Calculated properties

LDA predicts that Sn3SeO6 (#2) (remark: doubtful: it includes the strain energy of another functional's geometry) has a formation energy of -1.09 eV per atom.
PBEsol gives NaLaHf2O6 (I-42m) a formation energy of -3.36 eV per atom.
WC gives B20 cobalt monosilicide (#198) a formation energy of -0.67 eV per atom. Measurements on it find a formation enthalpy of -100 kJ/mol (298 K).
PBEsol predicts that barium aluminum titanium oxide (BaAl2TiO6) (#123) has a formation energy of -2.67 eV per atom.
SevenNet-l3i5 (machine-learned potential) gives sodium lead tin oxide (Na2PbSnO4) (#187) a formation energy of -1.33 eV per atom.
PBE predicts that cobalt nickel carbide (CoNiC2) (#123) (remark: doubtful: it includes the strain energy of another functional's geometry) has a formation energy of 1.27 eV per atom.
PBE predicts that ordered In0.5Ga0.5O (#156) has a formation energy of -1.31 eV per atom.
vdW-DF-cx predicts that titanium nickel silicide (Ti7NiSi8) (#8) (remark: doubtful: it includes the strain energy of another functional's geometry) has a formation energy of -0.68 eV per atom.
PBEsol gives the Ta-Mo compound TaMo (#221) a formation energy of -0.19 eV per atom.
PW91 predicts that ordered Mg0.4Cd0.6Te (#44) (remark: doubtful: it includes the strain energy of another functional's geometry) has a formation energy of -0.62 eV per atom.
PBE predicts that Ag5PdSn2 (Pm) (remark: doubtful: it includes the strain energy of another functional's geometry) has a formation energy of -0.08 eV per atom.
PET-MAD-S 1.6 (machine-learned potential) predicts that tungsten niobium silicide (WNbSi4) (#12) has a formation energy of -0.38 eV per atom.
optB88-vdW gives ordered Hf0.5Ti0.5C (#166) (remark: doubtful: it includes the strain energy of another functional's geometry) a formation energy of -1.00 eV per atom.
LDA gives SnGeSiO6 (#3) a formation energy of -2.08 eV per atom.
PBE gives niobium tungsten palladium silicide (Nb3WPd4Si4) (#6) (remark: doubtful: it includes the strain energy of another functional's geometry) a formation energy of -0.56 eV per atom.
PBE gives magnetite (ferroferric oxide) (#227) (remark: not the ground state) a formation energy of -1.08 eV per atom. Experimentally, it has a formation enthalpy of -1120.9 kJ/mol (magnetite, 298 K).
PBEsol predicts that diiron nitride (#162) (remark: doubtful) has a formation energy of -0.13 eV per atom. In experiments on Fe2N (ζ orthorhombic, Pbcn), the formation enthalpy is -0.9 kcal/mol, or -0.013 eV/atom.
r2SCAN predicts that K4HI3 (#123) (remark: doubtful: it includes the strain energy of another functional's geometry) has a formation energy of -1.39 eV per atom.
LDA gives GaIn2As2Sb (#156) a formation energy of -0.14 eV per atom.
PBEsol predicts that ordered Ge0.5SiSn0.5C (#156) has a formation energy of 0.39 eV per atom.
PET-OMat-S (machine-learned potential) gives WMo3Se8 (Pm) (remark: doubtful: it includes the strain energy of another functional's geometry) a formation energy of -0.51 eV per atom.
revTPSS predicts that ordered PtIrSi0.5Ge1.5 (#6) has a formation energy of -0.55 eV per atom.
LAK predicts that SnPb3Se2Te2 (#12) (remark: doubtful: it includes the strain energy of another functional's geometry) has a formation energy of -0.44 eV per atom.
PBE+rVV10L predicts that NbRu (P4/mmm) (remark: doubtful: it includes the strain energy of another functional's geometry) has a formation energy of -0.14 eV per atom.